Calculated properties

Formula, System, Theory, Remark, "net GPC (Rh, 200 °C) [atoms/nm²]"
"thermal ALD of Rh on Rh(111) from Rh(acac)(cod), then N2O", "doses: 10 Pa for 2 s then 100 Pa for 10 s, with 5 s purges, acac: acetylacetonate, cod: 1,5-cyclooctadiene", a mean-field microkinetic model on rev-vdW-DF2 (worse than guessing on published processes), "this model missed its lab check; the model has no sink for the precursor's carbon, so any that stays limits growth; no growth of Rh, with solid C favoured; that may be false, as this functional puts deposition too far uphill; not yet steady", 0.11